Simulation summary

Sc₂AuIn in No. 123
functional: DFT-LDA
elastic constant C33: 115.9 GPa
elastic constant C44: 61.81 GPa
Poisson's ratio (Hill average): 0.329
longitudinal speed of sound in a polycrystal: 4.254 km/s
transverse speed of sound in a polycrystal: 2.147 km/s
elastic Debye temperature: 266.2 K

NbPtS₂Se₂ in No. 164
functional: optB88-vdW
elastic constant C33: 37.05 GPa
elastic constant C44: 12.54 GPa
Poisson's ratio (Hill average): 0.264